## In3AsSb2 in F222
HSE06 results
density of states within about 0.4 eV of the Fermi level: 0.356 states/eV per atom

## CrMoB in P4/mbm, (1,1) superlattice
HSE06 results
density of states within about 0.4 eV of the Fermi level: 0.477 states/eV per atom

## SrNiS3 in P63/mmc
PBEsol results
remark: doubtful: the average over energy may be far from the value at the Fermi level itself, and can even change the other way
density of states within about 0.4 eV of the Fermi level: 0.567 states/eV per atom

## Hf2CrCd in P4/mmm
LDA results
density of states within about 0.4 eV of the Fermi level: 1.020 states/eV per atom